Computed values

DFT-HSE06 predicts that monoclinic RbLiSnO2 (space group C2/m) has a theoretical band gap Eg of 2.70 eV.

r²SCAN+rVV10 gives rhombohedral ErOCl (space group R-3m) (temperature: 300) a maximum over directions of the lattice thermal conductivity (LTC) at 300 K using r²SCAN with a dispersion correction of 20.0 W m⁻¹ K⁻¹, a directionally averaged lattice thermal conductivity κl at 300 K for a monoisotopic composition (Peierls–Boltzmann equation, r2SCAN) of 14.20 W m⁻¹ K⁻¹ and a Λ at κ_cum/κL = 0.5 (r2SCAN phonon BTE, 300 K) of 46.5 nm.

r²SCAN+rVV10 gives tetragonal SrHI (space group P4/nmm) a pressure coefficient of the mean refractive index of 61.82 10⁻³ per GPa, a highest photoelastic stress coefficient of 46.22 per TPa, a largest longitudinal-mode acousto-optic figure of merit of 207.46 10⁻¹⁵ s³/kg and a largest Brillouin scattering figure of merit n⁷p²/ρv of 632 10⁻⁹ m² s/kg.

DFT-r2SCAN predicts that Ac2BiI (space group R-3m) has a theoretical density of 8.27 g/cm³, an energy above the lowest-energy combination of other phases of 96 meV per atom, a cohesion energy of 3.83 eV atom⁻¹ and a Fermi-level density of states of 0.69 per eV per atom.

G0W0 with the Bethe-Salpeter equation (from r²SCAN) gives orthorhombic ZnIBr3 (space group Fddd) a theoretical optical band gap (G0W0-BSE) of 2.44 eV, a lowest direct exciton energy (G0W0+BSE) of 2.44 eV and a theoretical exciton binding energy included in the optical gap of 0.94 eV.

DFT-r2SCAN predicts that cubic Y4Ge3 (space group I-43d) has a root mean square Fermi velocity of 3.02 10⁵ m/s.

Boltzmann equation in PET-MAD, on a structure that the potential relaxed and DFT didn't predicts that tetragonal RbSrBi (space group P4/nmm) (temperature: 300) has a ratio of coherences' conductivity κC to total lattice thermal conductivity at 300 K (Boltzmann equation, machine-learned force field) of 7 %, a four-phonon scattering rate normalized to the total rate for heat-carrying phonons at 300 K (BTE with MLP force constants) of 14 % and a phonon mean free path at 50% cumulative lattice thermal conductivity at 300 K (BTE, machine-learning potential) of 5.2 nm.

DFT-r2SCAN gives hexagonal Sc2ReC3 (space group P63/mmc) (remark: the magnetic order is undecided) a net magnetic moment μ of 0.10 μB per atom.

DFT-HSE06 predicts that triclinic GaONCl4 (space group P1) has a theoretical Eg^dir of 2.69 eV.

DFT-r2SCAN predicts that monoclinic Zr3I2Br4 (space group Cm) has a smallest principal value of the conduction-band effective mass tensor of 0.55 m_0, an electron effective mass in the heaviest direction of 1.07 m_0, an electron density-of-states effective mass of 1.29 m_0, a vertical energy gap from the conduction band edge to the next band up of 0.13 eV, a smallest splitting between the lowest and next conduction bands near the conduction band minimum of 0.12 eV and a hole effective mass in the lightest direction of 0.44 m_0.

r²SCAN, for the best-conducting or the mean polarisation gives orthorhombic YCu2 (space group Imma) (remark: above a zero of ε1 at 2.52 eV that is too damped to count) a lowest plasmon energy for the most conductive or the average polarisation of 12.81 eV.

strained cells' stresses (r²SCAN+rVV10) gives CdZnTe2 (space group I-42d) a longitudinal elastic constant supplied to AMSET of 72 GPa.